Computed values

| Formula | Space group | Case | Functional | Result |
|---|---|---|---|---|
| ScAlO₃ | P3m1 | at a pressure of 4.5 GPa | B3LYP | computed Eg 6.1 eV |
| SnCdSb₂ | P3m1 | uniaxial strain ∥ [0001]: +2% | PW91 | density of states within about 0.2 eV of the Fermi energy 0.282 states/eV per atom |